Task: estimate the r2SCAN+rVV10 result for In2Se3-tet on CdI2.
Answer: binding energy 10.3 meV/Å², spacing 3.72 Å and interface dipole 0.0378 eV

Task: estimate the r2SCAN+rVV10 result for monolayer MoSTe stacked on monolayer PtSeTe.
Answer: binding energy 15.7 meV/Å², spacing 3.90 Å and interface dipole -0.112 eV